DFT results

Task: estimate the HSE06 result for an Y–B defect pair (Y_Hf–B_Si) in HfSiO₄ (space group I4₁/amd) (ground-state configuration in each charge state) (remark: the pair may not be bound; the supercell may bias an open shell's anisotropy; not checked against measurements).
Answer: Fermi level above EV at which the stable charge state changes between -1 and -2, for a hydrostatic volume change of -1.5% 1.625 eV, ε(-1/-2) − E_VBM at -2% biaxial (001) strain 1.711 eV and ε(-1/-2) − E_VBM for the lowest-energy orientation under [100] uniaxial stress at -1% strain 1.641 eV

Q: What does HSE06 give for Pt on Zn's site in wurtzite ZnO (space group P63mc) (in its lowest form at each charge) (remark: the spin is unsure; not checked against measurements)?
A: The Fermi level above EV at which the stable charge state changes between +2 and +1, for a hydrostatic volume change of -1.5% is 0.672 eV, the Fermi level above EV at which the stable charge state changes between +2 and +1, for a hydrostatic volume change of +1.5% is 0.779 eV, the ε(+2/+1) − E_VBM at -2% biaxial (001) strain is 0.678 eV, the ε(+2/+1) − E_VBM at +2% biaxial (001) strain is 0.794 eV, the ε(+2/+1) − E_VBM for the lowest-energy orientation under [100] uniaxial stress at -1% strain is 0.670 eV and the ε(+2/+1) − E_VBM for the lowest-energy orientation under [100] uniaxial stress at +1% strain is 0.658 eV.

Task: estimate the HSE06 result for a vacancy–Be defect pair (Vac_As–Be_Al) in zinc blende AlAs (space group F4̄3m) (ground-state configuration in each charge state) (remark: not checked against measurements).
Answer: Fermi level above EV at which the stable charge state changes between +2 and 0, for a hydrostatic volume change of -1.5% 0.560 eV, Fermi level above EV at which the stable charge state changes between +2 and 0, for a hydrostatic volume change of +1.5% 0.769 eV, defect level (+2/0) above Ev with +2% biaxial strain in the (001) plane, in the energetically preferred orientation 0.683 eV and ε(+2/0) − E_VBM for the lowest-energy orientation under [110] uniaxial stress at +1% strain 0.658 eV

Task: estimate the HSE06 result for Cl on C's site next to Ga on Si's site in 4H-SiC (space group P63mc) (in its lowest form at each charge) (remark: not checked against measurements).
Answer: Fermi level above EV at which the stable charge state changes between +1 and 0, for a hydrostatic volume change of -1.5% 2.457 eV, Fermi level above EV at which the stable charge state changes between +1 and 0, for a hydrostatic volume change of +1.5% 2.422 eV, ε(+1/0) − E_VBM at -2% biaxial (001) strain 2.414 eV, ε(+1/0) − E_VBM at +2% biaxial (001) strain 2.266 eV, ε(+1/0) − E_VBM for the lowest-energy orientation under [100] uniaxial stress at -1% strain 2.368 eV and ε(+1/0) − E_VBM for the lowest-energy orientation under [100] uniaxial stress at +1% strain 2.379 eV

Task: estimate the HSE06 result for N on O's site next to Y on Al's site in α-Al2O3 (space group R-3c) (in its lowest form at each charge) (remark: the supercell may bias an open shell's anisotropy; its two charges lie on unlike sites or axes; not checked against measurements).
Answer: Fermi level above EV at which the stable charge state changes between +1 and 0, for a hydrostatic volume change of -1.5% 1.800 eV, Fermi level above EV at which the stable charge state changes between +1 and 0, for a hydrostatic volume change of +1.5% 1.808 eV, ε(+1/0) − E_VBM at -2% biaxial (001) strain 1.911 eV, ε(+1/0) − E_VBM at +2% biaxial (001) strain 1.519 eV, ε(+1/0) − E_VBM for the lowest-energy orientation under [100] uniaxial stress at -1% strain 1.852 eV and ε(+1/0) − E_VBM for the lowest-energy orientation under [100] uniaxial stress at +1% strain 1.809 eV

Task: estimate the HSE06 result for Fe on Ga's site next to interstitial Be in wurtzite GaN (space group P63mc) (in its lowest form at each charge) (remark: not checked against measurements).
Answer: Fermi level above EV at which the stable charge state changes between +1 and 0, for a hydrostatic volume change of -1.5% 3.128 eV, Fermi level above EV at which the stable charge state changes between +1 and 0, for a hydrostatic volume change of +1.5% 3.003 eV, ε(+1/0) − E_VBM at -2% biaxial (001) strain 3.286 eV, ε(+1/0) − E_VBM at +2% biaxial (001) strain 2.679 eV, ε(+1/0) − E_VBM for the lowest-energy orientation under [100] uniaxial stress at -1% strain 3.070 eV and ε(+1/0) − E_VBM for the lowest-energy orientation under [100] uniaxial stress at +1% strain 2.986 eV

Task: estimate the HSE06 result for a Li–F defect pair (Li_Be–F_O) in wurtzite BeO (ground-state configuration in each charge state) (remark: the pair may not be bound; not checked against measurements).
Answer: Fermi level above EV at which the stable charge state changes between 0 and -2, for a hydrostatic volume change of -1.5% 8.673 eV, Fermi level above EV at which the stable charge state changes between 0 and -2, for a hydrostatic volume change of +1.5% 8.469 eV, ε(0/-2) − E_VBM at -2% biaxial (001) strain 8.643 eV, ε(0/-2) − E_VBM at +2% biaxial (001) strain 8.308 eV, ε(0/-2) − E_VBM for the lowest-energy orientation under [100] uniaxial stress at -1% strain 8.579 eV and ε(0/-2) − E_VBM for the lowest-energy orientation under [100] uniaxial stress at +1% strain 8.514 eV

Task: estimate the HSE06 result for a Zr–F defect pair (Zr_Y–F_O) in cubic Y₂O₃ (space group Ia3̄) (ground-state configuration in each charge state) (remark: the supercell may bias an open shell's anisotropy; not checked against measurements).
Answer: Fermi level above EV at which the stable charge state changes between +1 and 0, for a hydrostatic volume change of -1.5% 4.783 eV, Fermi level above EV at which the stable charge state changes between +1 and 0, for a hydrostatic volume change of +1.5% 4.701 eV, defect level (+1/0) above Ev with -2% biaxial strain in the (001) plane, in the energetically preferred orientation 4.758 eV, defect level (+1/0) above Ev with +2% biaxial strain in the (001) plane, in the energetically preferred orientation 4.626 eV, ε(+1/0) − E_VBM for the lowest-energy orientation under [110] uniaxial stress at -1% strain 4.740 eV and ε(+1/0) − E_VBM for the lowest-energy orientation under [110] uniaxial stress at +1% strain 4.719 eV

Q: What does HSE06 give for a Sn–Mg defect pair (Sn_In–Mg_In) in cubic In₂O₃ (ground-state configuration in each charge state) (remark: the supercell may bias an open shell's anisotropy; not checked against measurements)?
A: The Fermi level above EV at which the stable charge state changes between +1 and 0, for a hydrostatic volume change of -1.5% is 0.501 eV, the Fermi level above EV at which the stable charge state changes between +1 and 0, for a hydrostatic volume change of +1.5% is 0.522 eV, the defect level (+1/0) above Ev with -2% biaxial strain in the (001) plane, in the energetically preferred orientation is 0.582 eV, the defect level (+1/0) above Ev with +2% biaxial strain in the (001) plane, in the energetically preferred orientation is 0.542 eV, the ε(+1/0) − E_VBM for the lowest-energy orientation under [110] uniaxial stress at -1% strain is 0.535 eV and the ε(+1/0) − E_VBM for the lowest-energy orientation under [110] uniaxial stress at +1% strain is 0.524 eV.

Task: estimate the HSE06 result for a F–Zn defect pair (Fᵢ–Zn_Si) in diamond cubic Si (space group Fd3̄m) (ground-state configuration in each charge state) (remark: the spin is unsure).
Answer: Fermi level above EV at which the stable charge state changes between +1 and 0, for a hydrostatic volume change of -1.5% 0.054 eV, Fermi level above EV at which the stable charge state changes between +1 and 0, for a hydrostatic volume change of +1.5% 0.070 eV and ε(+1/0) − E_VBM for the lowest-energy orientation under [110] uniaxial stress at +1% strain 0.021 eV

Q: What does HSE06 give for a Zr–Hf defect pair (Zr_La–Hf_La) in hexagonal La₂O₃ (ground-state configuration in each charge state) (remark: the supercell may bias an open shell's anisotropy; not checked against measurements)?
A: The Fermi level above EV at which the stable charge state changes between 0 and -1, for a hydrostatic volume change of -1.5% is 4.977 eV, the Fermi level above EV at which the stable charge state changes between 0 and -1, for a hydrostatic volume change of +1.5% is 5.052 eV, the ε(0/-1) − E_VBM at -2% biaxial (001) strain is 5.001 eV, the ε(0/-1) − E_VBM at +2% biaxial (001) strain is 4.900 eV, the ε(0/-1) − E_VBM for the lowest-energy orientation under [100] uniaxial stress at -1% strain is 4.979 eV and the ε(0/-1) − E_VBM for the lowest-energy orientation under [100] uniaxial stress at +1% strain is 4.985 eV.

Task: estimate the HSE06 result for Be on C's site next to S on C's site in C (space group Fd-3m) (in its lowest form at each charge).
Answer: Fermi level above EV at which the stable charge state changes between 0 and -1, for a hydrostatic volume change of -1.5% 5.107 eV, Fermi level above EV at which the stable charge state changes between 0 and -1, for a hydrostatic volume change of +1.5% 5.022 eV, defect level (0/-1) above Ev with -2% biaxial strain in the (001) plane, in the energetically preferred orientation 4.877 eV, defect level (0/-1) above Ev with +2% biaxial strain in the (001) plane, in the energetically preferred orientation 4.419 eV, ε(0/-1) − E_VBM for the lowest-energy orientation under [110] uniaxial stress at -1% strain 5.009 eV and ε(0/-1) − E_VBM for the lowest-energy orientation under [110] uniaxial stress at +1% strain 4.801 eV

Task: estimate the HSE06 result for Ni substituting for Al (Ni_Al) in rhombohedral perovskite AlLaO₃ (ground-state configuration in each charge state) (remark: rough, as the host's stress is far from linear; the supercell may bias an open shell's anisotropy; not checked against measurements).
Answer: Fermi level above EV at which the stable charge state changes between 0 and -1, for a hydrostatic volume change of -1.5% 1.666 eV, Fermi level above EV at which the stable charge state changes between 0 and -1, for a hydrostatic volume change of +1.5% 1.469 eV, ε(0/-1) − E_VBM at +2% biaxial (001) strain 1.266 eV, ε(0/-1) − E_VBM for the lowest-energy orientation under [100] uniaxial stress at -1% strain 1.539 eV and ε(0/-1) − E_VBM for the lowest-energy orientation under [100] uniaxial stress at +1% strain 1.525 eV

Task: estimate the HSE06 result for a Ca–Be defect pair (Ca_Al–Be_Al) in wurtzite AlN (space group P6₃mc) (ground-state configuration in each charge state) (remark: not checked against measurements).
Answer: Fermi level above EV at which the stable charge state changes between 0 and -1, for a hydrostatic volume change of -1.5% 1.052 eV, Fermi level above EV at which the stable charge state changes between 0 and -1, for a hydrostatic volume change of +1.5% 1.009 eV, ε(0/-1) − E_VBM at -2% biaxial (001) strain 1.385 eV, ε(0/-1) − E_VBM at +2% biaxial (001) strain 0.742 eV, ε(0/-1) − E_VBM for the lowest-energy orientation under [100] uniaxial stress at -1% strain 1.174 eV and ε(0/-1) − E_VBM for the lowest-energy orientation under [100] uniaxial stress at +1% strain 1.020 eV

Q: What does HSE06 give for F on O's site next to Ga on Mg's site in MgO (space group Fm-3m) (in its lowest form at each charge) (remark: the pair may not be bound; not checked against measurements)?
A: The Fermi level above EV at which the stable charge state changes between +2 and 0, for a hydrostatic volume change of -1.5% is 4.768 eV, the Fermi level above EV at which the stable charge state changes between +2 and 0, for a hydrostatic volume change of +1.5% is 4.635 eV, the defect level (+2/0) above Ev with -2% biaxial strain in the (001) plane, in the energetically preferred orientation is 4.791 eV, the defect level (+2/0) above Ev with +2% biaxial strain in the (001) plane, in the energetically preferred orientation is 4.566 eV, the ε(+2/0) − E_VBM for the lowest-energy orientation under [110] uniaxial stress at -1% strain is 4.702 eV and the ε(+2/0) − E_VBM for the lowest-energy orientation under [110] uniaxial stress at +1% strain is 4.629 eV.

Task: estimate the HSE06 result for a Nb–C defect pair (Nb_Hf–C_O) in m-HfO₂ (ground-state configuration in each charge state) (remark: the supercell may bias an open shell's anisotropy; not checked against measurements).
Answer: Fermi level above EV at which the stable charge state changes between -1 and -2, for a hydrostatic volume change of -1.5% 5.060 eV, Fermi level above EV at which the stable charge state changes between -1 and -2, for a hydrostatic volume change of +1.5% 4.907 eV, ε(-1/-2) − E_VBM at -2% biaxial (001) strain 5.183 eV, ε(-1/-2) − E_VBM at +2% biaxial (001) strain 4.810 eV, (-1/-2) charge transition level above the VBM at -1% strain under uniaxial stress along [100] 5.039 eV and (-1/-2) charge transition level above the VBM at +1% strain under uniaxial stress along [100] 4.909 eV